DFT results

Crystal  System  Method  Remark  Result
free-standing cubic (P-43m) ZrO2(111) slab with 5 cation layers  H2O uptake: 4 per 45 Å² per face  r²SCAN+rVV10  not checked against measurements; the film left that phase as it relaxed, and what it became depends on the search  slab energy in excess of the bulk crystal and free H2O at 0 K, divided by the total area of both surfaces -0.351 J m-2; energy measured from the monoclinic (P21/c) bulk and a reservoir of free H2O at 0 K -10.4 meV per cation
unsupported (111) nanosheet comprising 5 cationic layers of orthorhombic Pca21-HfO2  polar along c, F⁻ addition (positive face) paired with O-to-F exchange (negative face), 2 of each per cell, in-plane area 45 Å²  PBEsol on r²SCAN+rVV10 geometries  not checked against measurements; includes the effect of the field from its faces' net charge  surface excess energy per unit area, averaged over the top and bottom surfaces and referenced to the crystal and free HF and H2O at 0 K 0.444 J m-2; relative energy (references: monoclinic P21/c bulk, free HF and free H2O, 0 K) 184.5 meV per cation; ΔE per added surface charge pair vs. the bare slab (HF consumed, H2O released, ΔE < 0 is favorable) -2.741 eV